Calculations on Tl$_2$Cd$_3$Te$_4$ in C2/c, #15 with r²SCAN+rVV10 yield a bulk modulus of 26 GPa.
With r2SCAN, we obtain for calcium metaborate(I) a bulk modulus of 84 GPa.
With r²SCANh, we obtain for Sr3Ga4O6S3 in P312 a net moment of 0.00 μB/atom.
Calculations on SrTiNb$_2$N$_5$ in C2/m, #12 with r2SCAN yield a density of 5.48 g/cm³, a cohesive energy of 6.18 eV/atom and a states at Fermi level of 0.168 per eV per atom.
With r2SCAN, we obtain for a Cr$_6$CN$_3$(10$\bar{1}$7) slab in R3, #146 a surface energy of 1.89 J/m2.
With r²SCAN+U+rVV10, we obtain for NiZrSnO$_6$ in Pca2$_1$, #29 a density of 6.33 g/cm³ and an energy above competing phases of 143 meV/atom.
Measurements on VCoSb (F-43m) find a saturation moment per atom of 0.06 μB (C1b, annealed at 850 C, weak itinerant ferromagnet, static magnetization). With r²SCAN+rVV10, we obtain for VCoSb in F$\bar{4}$3m, #216 a largest atomic moment of 1.50 μB, a magnetisation of 0.24 T and a size of the spin polarisation at Fermi level of 100 %.
When RhSb2 (P21/c) is measured, the density is 8.85 g/cm³. With r²SCAN+rVV10, we obtain for rhodium diantimonide in Pnnm, #58 a density of 8.73 g/cm³, a cohesive energy of 4.29 eV/atom and a states at Fermi level of 0.221 per eV per atom.
With r²SCAN+rVV10, we obtain for Ba$_2$AgSb in Fm$\bar{3}$m, #225 a density of 5.95 g/cm³, an energy above competing phases of 48 meV/atom and a cohesive energy of 3.47 eV/atom.
Calculations on Sr2AgF7 in P-1 (no spin) with r2SCAN yield a density of 4.81 g/cm³ and a cohesive energy of 4.28 eV/atom.
Calculations on Ti$_{13}$Mn$_5$Cu$_6$O$_4$ in R$\bar{3}$m, #166 with r2SCAN yield a shear modulus of 89 GPa and a Young's modulus of 221 GPa.
Calculations on Fe$_2$O(AsF$_6$)$_4$ in Pmc2$_1$, #26 with r²SCAN+U+rVV10 yield a density of 3.40 g/cm³ and an energy above competing phases of 49 meV/atom.